Computed values

transition state of the gas-phase oxygen transfer MoO2Br2 + CO → MoOBr2 + CO2, on the singlet surface / ωB97X-D3(BJ) / breaking molybdenum–oxygen bond distance: 1.80 Å / Mayer bond order (MBO) of the Mo–O bond being broken: 1.29 / r_C–O (forming bond): 1.67 Å / Mayer bond order of the developing carbon–oxygen bond: 0.44
second intermediate species formed as HCl splits the molybdenum–oxygen bond of MoO₂(OH)-OMoO₂OH (a cluster mimicking MoO₃) in aqueous solution, 3 further explicit waters, etchant at 1 mol/L, its parts already together, a path on which the metal first binds the new group; at this point: with the bond whole and a new group other than water on the metal / B3LYP-D4/C-PCM / distance between the central Mo and the leaving O: 2.050 Å / new Mo–Cl bond length: 2.360 Å / entering group–reaction centre–leaving group bond angle: 156 °
gaseous Mo(OH)2⁺, quartet, cation of: dihydroxomolybdenum / ωB97X-D3(BJ) / distance from the molybdenum centre to a ligand oxygen atom: 1.794 Å / bond angle ∠(O–Mo–O): 154 °
gaseous Mo(O)HCl⁻, doublet, anion of: chlorohydridooxomolybdenum / ωB97X-D3(BJ) / Mo–O separation: 1.665 Å / Mo–H separation: 1.760 Å / Mo–Cl separation: 2.354 Å / Cl-Mo-H bond angle: 123 ° / Cl-Mo-O bond angle: 125 ° / H-Mo-O bond angle: 111 °
the gas-phase protolysis MoCl5 + CH3OH → Mo(CH3O)Cl4 + HCl / ωB97X-D3(BJ) / new Mo–O bond length in the first product: 1.76 Å / Mo-O Mayer BO (bond formed, product 1): 1.16 / q_Hirshfeld(Mo) in product 1: 0.72 e / length of the newly formed H–Cl bond in the second product: 1.28 Å / Mayer bond order of the second product's new hydrogen–chlorine bond: 0.99
the gas-phase reaction Mo(N(CH3)2)4 + SiH3OH → Mo(N(CH3)2)3(OSiH3) + HN(CH3)2, second reactant: a molecular model of a lone silanol, in its smallest model; surface modeled: silica / ωB97X-D3(BJ) / new Mo–O bond length in the first product: 1.92 Å / Mo-O Mayer BO (bond formed, product 1): 0.75 / q_Hirshfeld(Mo) in product 1: 0.69 e / length of the newly formed H–N bond in the second product: 1.01 Å / Mayer bond order of the second product's new hydrogen–nitrogen bond: 0.98
transition state in the aqueous cleavage of the Mo-O bond of MoO2(OH)-OMoO2OH (a cluster model of MoO3) by water, 3 further explicit waters, in pure water, hydrolysis; at this point: Mo-O breaks / B3LYP-D4/C-PCM / distance between the central Mo and the leaving O: 2.822 Å / imaginary-mode frequency ν_i (magnitude): 65 1/cm
the gas-phase oxygen transfer MoO2I2 + CO → MoOI2 + CO2 / ωB97X-D3(BJ) / first reactant's reacting Mo–O bond length: 1.66 Å / BO_Mayer(Mo–O) of the reacting bond in reactant 1: 2.01 / Hirshfeld partial charge on the Mo atom of the first reactant: 0.75 e
aqueous Mo–O cleavage intermediate of MoO₂(OH)-OMoO₂OH (cluster model for MoO₃) with NH₃ as the attacking reagent, 3 further explicit waters, etchant at 1 mol/L, a path on which the metal first binds the new group; at this point: with the bond whole and a new group other than water on the metal / B3LYP-D4/C-PCM / distance between the central Mo and the leaving O: 1.927 Å / new Mo–N bond length: 2.256 Å / entering group–reaction centre–leaving group bond angle: 78 °
O-atom transfer MoO₂F₂(g) + CO(g) → MoOF₂(g) + CO₂(g) / ωB97X-D3(BJ) / first reactant's reacting Mo–O bond length: 1.66 Å / BO_Mayer(Mo–O) of the reacting bond in reactant 1: 1.96 / Hirshfeld partial charge on the Mo atom of the first reactant: 1.10 e
gaseous MoO2Br, name: bromodioxomolybdenum / ωB97X-D3(BJ) / distance from the molybdenum centre to a ligand oxygen atom: 1.669 Å / Mo–Br separation: 2.400 Å / Br-Mo-O bond angle: 119 ° / bond angle ∠(O–Mo–O): 112 °
gaseous Mo(OH)2⁻, quartet, anion of: dihydroxomolybdenum / ωB97X-D3(BJ) / distance from the molybdenum centre to a ligand oxygen atom: 1.958 Å / bond angle ∠(O–Mo–O): 150 °
gaseous MoO2(NH2)2, name: diamidodioxomolybdenum / ωB97X-D3(BJ) / distance from the molybdenum centre to a ligand oxygen atom: 1.678 Å / distance from the molybdenum centre to a ligand nitrogen atom: 1.934 Å / bond angle ∠(N–Mo–N): 111 ° / N-Mo-O bond angle: 108 ° / bond angle ∠(O–Mo–O): 114 °
MoCl₄ + CH₃CH(CH₃)OH → Mo(CH₃CH(CH₃)O)Cl₃ + HCl (protonolysis, gas phase) / ωB97X-D3(BJ) / new Mo–O bond length in the first product: 1.83 Å / Mo-O Mayer BO (bond formed, product 1): 1.07 / q_Hirshfeld(Mo) in product 1: 0.66 e / length of the newly formed H–Cl bond in the second product: 1.28 Å / Mayer bond order of the second product's new hydrogen–chlorine bond: 0.99
gaseous Mo(O)Et4 / PBE0-D3(BJ) / r(Mo-O) between the central atom and the ligand: 1.667 Å / shortest Mo-C bond length (center to ligand): 2.122 Å / longest Mo-C bond length, centre to ligand: 2.193 Å / intrinsic atomic orbital charge on the central Mo: 1.39 e / atoms-in-molecules (AIM) charge of the central Mo atom: 2.02 e
gas-phase reaction MoCl5 + Si(OCH3)(OSiH3)3 → Mo(OSi(OSiH3)3)Cl4 + CH3Cl, second reactant: a molecular model of a methoxy group; surface modeled: silica / ωB97X-D3(BJ) / new Mo–O bond length in the first product: 1.76 Å / Mo-O Mayer BO (bond formed, product 1): 1.16 / q_Hirshfeld(Mo) in product 1: 0.75 e / length of the newly formed C–Cl bond in the second product: 1.77 Å / Mayer bond order of the second product's new carbon–chlorine bond: 0.97 / q_Hirshfeld(C) in product 2: -0.08 e
gas-phase silylation MoO2(acac)2 + Si2H6 → MoO2(SiH3)(acac) + SiH3OC(CH3)(CHC(CH3)(O)), acac: acetylacetonate / ωB97X-D3(BJ) / first reactant's reacting Mo–O bond length: 2.00 Å / BO_Mayer(Mo–O) of the reacting bond in reactant 1: 0.95 / Hirshfeld partial charge on the Mo atom of the first reactant: 0.93 e / second-reactant Si-Si bond length for the bond that reacts: 2.33 Å / Si–Si Mayer BO (reacting bond of reactant 2): 0.95 / Si Hirshfeld charge (reaction site, second reactant): 0.2 e
gaseous MoOCl2⁻, doublet, anion of: dichlorooxomolybdenum / ωB97X-D3(BJ) / Mo–O separation: 1.659 Å / distance from the molybdenum centre to a ligand chlorine atom: 2.342 Å / bond angle ∠(Cl–Mo–Cl): 122 ° / Cl-Mo-O bond angle: 119 °
gaseous Mo(acac)3, acac: acetylacetonato / PBE0-D3(BJ) / r(Mo-O) between the central atom and the ligand: 2.068 Å / intrinsic atomic orbital charge on the central Mo: 1.44 e / atoms-in-molecules (AIM) charge of the central Mo atom: 2.11 e
aqueous Mo–O cleavage intermediate of MoO₂(OH)-OMoO₂OH (cluster model for MoO₃) with HBr as the attacking reagent, 3 further explicit waters, etchant at 1 mol/L, its parts already together, a path on which the metal first binds the new group; at this point: with the bond whole and a new group other than water on the metal / B3LYP-D4/C-PCM / distance between the central Mo and the leaving O: 1.870 Å / new Mo–Br bond length: 2.578 Å / entering group–reaction centre–leaving group bond angle: 146 °
gaseous Mo(OMe), name: methoxomolybdenum / ωB97X-D3(BJ) / Mo–O separation: 1.914 Å
the gas-phase reaction MoOF4 + Si(OH)(OSiH3)3 → MoO(OSi(OSiH3)3)F3 + HF, second reactant: a molecular model of a lone silanol; surface modeled: silica / ωB97X-D3(BJ) (remark: the new group bends back onto the metal, which a surface may not allow) / new Mo–O bond length in the first product: 1.84 Å / Mo-O Mayer BO (bond formed, product 1): 0.98 / q_Hirshfeld(Mo) in product 1: 1.07 e
gaseous MoO2HCl⁻, doublet, anion of: chlorohydridodioxomolybdenum / ωB97X-D3(BJ) / distance from the molybdenum centre to a ligand oxygen atom: 1.709 Å / Mo–H separation: 1.718 Å / Mo–Cl separation: 2.372 Å / Cl-Mo-H bond angle: 93 ° / Cl-Mo-O bond angle: 114 ° / smallest H–Mo–O bond angle: 105 °